Simulation summary

Formula; Functional; Remark; Result
a-Ti20Si11Te2.3O66.7; r2SCAN; a learned potential made the glass; static dielectric constant 13.7
a-Si20.5Al13.3B2.2O64.1; r2SCAN; a learned potential made the glass; static dielectric constant 4.83
CoTaB amorphous alloy (atomic ratio Co:Ta:B = 77:5:18); r2SCAN; a learned potential made the glass; "density 9.171 g/cm³; mean coordination 12.3; mean bond length 2.437 Å; formation energy 0.0227 eV/atom"
amorphous La72Hf11Ta10Y7 oxide; r2SCAN; a learned potential made the glass; static dielectric constant 26.5
a-AsSbTe (atomic ratio As:Sb:Te = 22:44:34); r2SCAN+rVV10; a learned potential made the glass; "density 5.863 g/cm³; Young's modulus 26.6 GPa; mean coordination 2.85; mean bond length 2.810 Å; formation energy 0.0637 eV/atom"
amorphous Si59Al30Zr11 oxynitride with 34% N; r2SCAN; a learned potential made the glass; static dielectric constant 8.15
a-Al19Ta11.7Si3.8O65.5; r2SCAN+rVV10; a learned potential made the glass; "density 5.024 g/cm³; Young's modulus 113 GPa; mean coordination of the cations 4.82; mean bond length 1.847 Å; formation energy -3.10 eV/atom"
a-In31.5Zn5.2Sn3.6O59.7; r2SCAN+rVV10; a learned potential made the glass; "density 6.780 g/cm³; Young's modulus 112 GPa; mean coordination of the cations 5.52; mean bond length 2.139 Å; formation energy -1.75 eV/atom"
a-Sn18.4In12.4Zr4.6O64.6; r2SCAN with HSE06's shift; a learned potential made the glass; "calculated Tauc gap 2.58 eV; refractive index at 633 nm 2.089"
a-Si16.8Y10.7Al7.6Ti3.1O51.3N10.5; HSE06; a learned potential made the glass; calculated gap with tail states 3.80 eV
a-Si28.8Y11.2O31.2N28.8; r2SCAN+rVV10; a learned potential made the glass; "density 3.616 g/cm³; Young's modulus 142 GPa; mean coordination of the cations 4.67; mean bond length 1.955 Å; formation energy -2.26 eV/atom"
a-Si21.3Zn13.4Sr4.7O60.6; r2SCAN with HSE06's shift; a learned potential made the glass; "calculated Tauc gap 4.49 eV; refractive index at 633 nm 1.628"
a-La18.2Si8.5Zr5.9Sc4.5O62.9; r2SCAN+rVV10; a learned potential made the glass; "density 5.187 g/cm³; Young's modulus 94.4 GPa; mean coordination of the cations 6.17; mean bond length 2.269 Å; formation energy -3.60 eV/atom"
a-Hf28.3Ba7.5O64.2; r2SCAN+rVV10; a learned potential made the glass; "density 8.337 g/cm³; Young's modulus 111 GPa; mean coordination of the cations 6.47; mean bond length 2.275 Å; formation energy -3.68 eV/atom"
a-Si26.5Al7.1Li1.8O64.6; r2SCAN; a learned potential made the glass; static dielectric constant 4.91
amorphous In60Sn21Ga11Zn8 oxide; r2SCAN; a learned potential made the glass; static dielectric constant 16.1
amorphous Hf64Al18Zr12Si6 oxide; r2SCAN with HSE06's shift; a learned potential made the glass; "calculated Tauc gap 5.50 eV; refractive index at 633 nm 2.025"
amorphous Ge27Sb23In11Se39; r2SCAN with HSE06's shift; "a learned potential made the glass; this method failed a lab check: Tauc gap, between like materials"; calculated Tauc gap 0.561 eV
a-Zr23.6Hf13.3O41.6N21.5; r2SCAN; a learned potential made the glass; static dielectric constant 26.3
a-Si20.2Y13.1Ge2.1O64.5; r2SCAN+rVV10; a learned potential made the glass; "density 3.652 g/cm³; Young's modulus 82.0 GPa; mean coordination of the cations 4.96; mean bond length 1.975 Å; formation energy -3.22 eV/atom"
a-Si25.8B9.1O65.2; r2SCAN+rVV10; a learned potential made the glass; "density 2.170 g/cm³; Young's modulus 54.6 GPa; mean coordination of the cations 3.74; mean bond length 1.569 Å; formation energy -2.85 eV/atom"
amorphous Sn64Zn36 oxide; r2SCAN with HSE06's shift; a learned potential made the glass; refractive index at 633 nm 2.076
a-Al29B15.6O32.1N23.2; r2SCAN+rVV10; a learned potential made the glass; "density 2.798 g/cm³; Young's modulus 158 GPa; mean coordination of the cations 3.85; mean bond length 1.730 Å; formation energy -2.17 eV/atom"
a-Hf17.6Si10.1Ta4.9O67.5; r2SCAN with HSE06's shift; a learned potential made the glass; "calculated Tauc gap 5.16 eV; refractive index at 633 nm 1.884"
a-Al16.6Si15.2Sc5.2O63; HSE06; a learned potential made the glass; calculated gap with tail states 5.62 eV
a-Al22.2Hf14.8O63; r2SCAN+rVV10; a learned potential made the glass; "density 6.220 g/cm³; Young's modulus 161 GPa; mean coordination of the cations 5.38; mean bond length 1.955 Å; formation energy -3.44 eV/atom"
a-Al10.2Ti9.5Zr8.8Hf6.7O65; r2SCAN with HSE06's shift; a learned potential made the glass; "calculated Tauc gap 4.39 eV; refractive index at 633 nm 2.108"
a-GeSbSe (atomic ratio Ge:Sb:Se = 34:20:46); r2SCAN with HSE06's shift; "a learned potential made the glass; this method failed a lab check: Tauc gap, between like materials"; calculated Tauc gap 0.776 eV
a-Si29.8Na7O63.2; r2SCAN with HSE06's shift; a learned potential made the glass; "calculated Tauc gap 6.71 eV; refractive index at 633 nm 1.468"
a-GeSbTeSe (atomic ratio Ge:Sb:Te:Se = 10:10:58:22); r2SCAN+rVV10; a learned potential made the glass; "density 5.335 g/cm³; Young's modulus 18.7 GPa; mean coordination 2.42; mean bond length 2.687 Å; formation energy -0.000701 eV/atom"
a-GeTeS (atomic ratio Ge:Te:S = 50:15:35); r2SCAN with HSE06's shift; "a learned potential made the glass; this method failed a lab check: Tauc gap, between like materials"; calculated Tauc gap 0.832 eV
a-Zr22.7Ge8.6Pb3.1O65.6; r2SCAN with HSE06's shift; a learned potential made the glass; "calculated Tauc gap 4.63 eV; refractive index at 633 nm 2.104"